Calculated properties

crystal	space group	case	theory	remark	result
FeLiSiO4	No. 7	-	PBEsol+DMFT	-	long-time d-shell moment in the paramagnet (maximum over sites) 4.705 μB; highest instantaneous on-site magnetic moment of the d electrons 4.732 μB
RuZrI6	No. 157	Ru_i^{0}, 24 atoms/cell	PBEsol+DMFT	-	long-time d-shell moment in the paramagnet (maximum over sites) 0.348 μB; highest instantaneous on-site magnetic moment of the d electrons 1.509 μB
(10-10) CrKS2 surface	No. 164	film 6.2 angstroms in thickness	PBEsol+DMFT	-	long-time d-shell moment in the paramagnet (maximum over sites) 3.102 μB; highest instantaneous on-site magnetic moment of the d electrons 3.315 μB
MnLiNaI2Br2	No. 5	-	PBEsol+DMFT	-	long-time d-shell moment in the paramagnet (maximum over sites) 4.857 μB; highest instantaneous on-site magnetic moment of the d electrons 4.872 μB
MoWSe4	No. 187	F_i^{0}, 24 atoms/cell	PBEsol+DMFT	-	long-time d-shell moment in the paramagnet (maximum over sites) 0.051 μB; highest instantaneous on-site magnetic moment of the d electrons 1.764 μB
RuW2HfO8	No. 35	-	PBEsol+DMFT	-	long-time d-shell moment in the paramagnet (maximum over sites) 0.055 μB; highest instantaneous on-site magnetic moment of the d electrons 1.277 μB; effective mass enhancement 1.025
VCa3N3	No. 63	Cd_V, 1 of 4 replaced	PBEsol+DMFT	-	long-time d-shell moment in the paramagnet (maximum over sites) 0.383 μB; highest instantaneous on-site magnetic moment of the d electrons 1.627 μB
TiF	R-3m	sheet, 1 layer	PBEsol+DMFT	-	long-time d-shell moment in the paramagnet (maximum over sites) 0.072 μB; highest instantaneous on-site magnetic moment of the d electrons 1.552 μB; effective mass enhancement 1.247
Cu3Au-type InNi3	-	Mn_Ni, 8.33% Mn doping	PBEsol+DMFT	-	long-time d-shell moment in the paramagnet (maximum over sites) 3.624 μB; highest instantaneous on-site magnetic moment of the d electrons 3.763 μB
L10 FeNi	-	Cd_Fe, 1 of 16 replaced	PBEsol+DMFT	-	long-time d-shell moment in the paramagnet (maximum over sites) 2.181 μB; highest instantaneous on-site magnetic moment of the d electrons 2.553 μB
RuLi2Na2O4	No. 12	-	PBEsol+DMFT	not the ground state	long-time d-shell moment in the paramagnet (maximum over sites) 1.694 μB; highest instantaneous on-site magnetic moment of the d electrons 2.043 μB
Bi2Ti6N	-	film with its surfaces parallel to the (0001) planes, ~14 Å thick, indexed on the ordered crystal's axes	PBEsol+DMFT	-	long-time d-shell moment in the paramagnet (maximum over sites) 0.432 μB; highest instantaneous on-site magnetic moment of the d electrons 1.717 μB; effective mass enhancement 1.381
NiCaGe	No. 129	-	PBEsol+DMFT	-	long-time d-shell moment in the paramagnet (maximum over sites) 0.094 μB; highest instantaneous on-site magnetic moment of the d electrons 0.975 μB; effective mass enhancement 1.200
LaFeCoAsN	Cmc21	-	PBEsol+DMFT	-	long-time d-shell moment in the paramagnet (maximum over sites) 0.981 μB; highest instantaneous on-site magnetic moment of the d electrons 2.027 μB; effective mass enhancement 1.857
TaV7Cr2Mn2	I4mm	-	PBEsol+DMFT	-	long-time d-shell moment in the paramagnet (maximum over sites) 0.223 μB; highest instantaneous on-site magnetic moment of the d electrons 1.938 μB; effective mass enhancement 1.247
Ni2CoFe	No. 123	-	PBEsol+DMFT	-	long-time d-shell moment in the paramagnet (maximum over sites) 2.301 μB; highest instantaneous on-site magnetic moment of the d electrons 2.614 μB